With HISS, we obtain for the (110) surface of RhNiCuGa (F-43m) (10.2 Å film) (remark: doubtful: it includes the strain energy of another functional's geometry) a surface energy of 1.89 J/m2.

Calculations on orthorhombic IrCuAl₂ (Cmme, orthorhombic) with MVS yield a density of states within about 0.4 eV of the Fermi level of 0.077 states/eV per atom.

Calculations on the (100) tetragonal Y₄SiAs₂Se surface (I4̄m2, tetragonal) (5.7 Å thick film) with LDA yield a work function of 4.05 eV.

With LDA, we obtain for a neutral Sb antisite on the In site (site 3 of 3) in monoclinic ordered InAs₀.₄Sb₀.₆ (C2/m, monoclinic) (30 atoms/cell) a density of states within about 0.4 eV of the Fermi level of 0.503 states/eV per atom.